crystal & space group & theory & result \\
\hline
NaBrO2·3H2O & #2 & r²SCAN+rVV10 & effective hole mass at 6 degrees from the direction perpendicular to the a–c plane 3.1 m0; hole mass 4° off [10−1] 6.2 m0; hole mass 24° off [101] 15 m0 \\
Ca-Zr-Ni compound Ca2ZrNi9 & #166 & r²SCAN & Fermi-level density of states 0.69 per eV per atom \\
BaSrGa4O8 & P-31m & r²SCAN shifted to the HSE06 gap & long-wavelength refractive index 1.77; high-frequency relative permittivity 3.12; RI at 589 nm 1.79; birefringence in the long-wavelength limit 0.015; optical birefringence at 589 nm 0.017; Abbe's number 42 \\
CGeLaRu2 & #63 & r²SCAN & second-order elastic constant C44 43.8 GPa; second-order elastic constant C55 94.9 GPa; second-order elastic constant C66 67.7 GPa \\